ruthenium niobium nitride RuNbN2 in P4/mmm, #123, under 12 GPa; AM05; theoretical band gap 0.00 eV
In4SiO8 in C2/m, at 3 GPa; r²SCAN; theoretical band gap 1.85 eV
Ti2CN in Cmmm, #65; r²SCAN; density of states within about 0.4 eV of the Fermi level 0.297 states/eV per atom; energy relative to the Cm order 1.148 meV/atom
Ba3ZrTi2O9 in P4/mmm, +1.5% biaxial strain in the (100) plane; HSE03; theoretical band gap 2.96 eV
cobalt zirconium silicide Co2ZrSi2 in I4/mmm, #139; SevenNet-l3i5 (machine-learned potential); volume 13.6 Å³/atom
strontium aluminum zirconium oxide SrAl2ZrO6 in P4/mmm, #123, under 8 GPa; HSE06@PBE; theoretical smallest direct gap 4.349 eV
SrLaAlO4 in I4mm; MACE-MPA-0 (machine-learned potential) (remark: without LO-TO splitting); highest zone-center phonon frequency 617 cm-1
potassium bismuth niobium oxide K3BiNb2O9 in P4mm, #99, +2.4% (001) biaxial strain; GGA-PBE (remark: doubtful); energy relative to the unstrained cell 15.14 meV/atom
rutile hafnium oxide in P42/mnm, #136; r²SCAN; lowest optical phonon at the zone centre (negative if imaginary) 99.79 cm⁻¹
half-Heusler BiNiY; HSE; theoretical band gap 0.33 eV
HfSSe, sheet; PW91; electron affinity 5.23 eV
BiSbSeTe2 in R3m, #160; PET-OMat-S+D3(BJ) (machine-learned potential); bulk modulus 44 GPa